Computed values

Formula; Symmetry; System; Theory; Result
palladium ditelluride; Pnnm, No. 58; -; DFT (PBEsol); density of states within about 0.2 eV of the Fermi level 0.530 states/eV per atom
HfTiGe2Si2; C2, No. 5; -; rSCAN; density of states within about 0.2 eV of the Fermi level 0.326 states/eV per atom
TaCu2; P6/mmm, No. 191; -; HSE06 hybrid DFT; "density of states within about 0.2 eV of the Fermi level 0.215 states/eV per atom; mean Fermi velocity 6.710 10⁵ m/s; shear modulus (Hill average) 85.92 GPa; Young's modulus (Hill average) 221.8 GPa; elastic constant C11 313.8 GPa; elastic constant C12 102.1 GPa"
Ag4Cd; Immm; -; HSE06 hybrid DFT; density of states within about 0.2 eV of the Fermi level 0.230 states/eV per atom
EuPdGe3; I4mm, No. 107; on the lattice of EuNiGe3; PBEsol+U+SOC; "density of states within about 0.2 eV of the Fermi level 0.314 states/eV per atom; largest spin moment on one atom 6.667 μB; largest orbital moment on one atom, in size 0.057 μB"
AgGeBi; P3m1, No. 156; on the lattice of AuGeBi; r2SCAN-L; "density of states within about 0.2 eV of the Fermi level 0.418 states/eV per atom; mean Fermi velocity 8.774 10⁵ m/s"
V3Mo2; I4/mmm, No. 139; on the lattice of Ti3Mo2; vdW-DF3-opt1; density of states within about 0.2 eV of the Fermi level 1.126 states/eV per atom
full-Heusler MnFe2Si; -; +0.8% biaxial strain in the (110) plane; PBEsol+SOC; "density of states within about 0.2 eV of the Fermi level 1.002 states/eV per atom; largest spin moment on one atom 2.445 μB; largest orbital moment on one atom, in size 0.014 μB"
Cr2InB; P6_3/mmc, No. 194; -; DFT-LDA; "density of states within about 0.2 eV of the Fermi level 1.025 states/eV per atom; largest spin moment on one atom 0.000 μB; spin polarisation near the Fermi level 5.80 %"
Pt5Sn; P-62m, No. 189; -; DFT-LDA; density of states within about 0.2 eV of the Fermi level 0.819 states/eV per atom
CaCu2P; I-4m2; -; DFT-LDA; "density of states within about 0.2 eV of the Fermi level 0.475 states/eV per atom; mean Fermi velocity 3.992 10⁵ m/s; Drude plasma energy (mean over directions) 3.752 eV; resistivity times mean free path, ρλ (mean over directions) 15.68 10⁻¹⁶ Ω m²"
Sr2RhGaN; P4/mmm, No. 123; -; r2SCAN meta-GGA; "density of states within about 0.2 eV of the Fermi level 0.588 states/eV per atom; Drude plasma energy (mean over directions) 5.105 eV; Drude plasma energy (in the basal plane) 4.476 eV; Drude plasma energy (along c) 6.174 eV; resistivity times mean free path, ρλ (mean over directions) 11.92 10⁻¹⁶ Ω m²; resistivity times mean free path, ρλ (in the basal plane) 14.87 10⁻¹⁶ Ω m²"
Pd4Si; Cmmm, No. 65; -; vdW-DF; density of states within about 0.2 eV of the Fermi level 0.407 states/eV per atom
HfTiCN; P2/m, No. 10; -; r2SCAN meta-GGA; density of states within about 0.2 eV of the Fermi level 0.294 states/eV per atom
HfZr4Zn; P4/mmm, No. 123; -; DFT (PBEsol); "density of states within about 0.2 eV of the Fermi level 1.182 states/eV per atom; shear modulus (Hill average) 32.80 GPa; Young's modulus (Hill average) 88.90 GPa; elastic constant C11 147.4 GPa; elastic constant C12 60.22 GPa; elastic constant C13 95.23 GPa"
Te; Pm-3m; -; AM05; "density of states within about 0.2 eV of the Fermi level 0.555 states/eV per atom; mean Fermi velocity 15.93 10⁵ m/s; Drude plasma energy (mean over directions) 10.96 eV; resistivity times mean free path, ρλ (mean over directions) 6.530 10⁻¹⁶ Ω m²"